{"compound": "an In dangling bond (backed by two P and one O) with added H near the interface of Al2O3 on In-terminated InP(001)", "system": "0.4 Å into the InP from interface 1, the upper cation-terminated (001) face of InP against Al2O3", "method": "r2SCAN", "remark": "one site in one model; this method missed its lab check", "indium-hydrogen bond length, charge state 0 [Å]": 1.724, "harmonic In-H stretch wavenumber, charge state 0 [cm^-1]": 1790, "anharmonic ν̃(In–H) stretch, charge state 0 [cm^-1]": 1733, "harmonic In-D stretch wavenumber at charge state 0 [cm^-1]": 1272, "ν_anh(In-D), charge 0 [cm^-1]": 1243}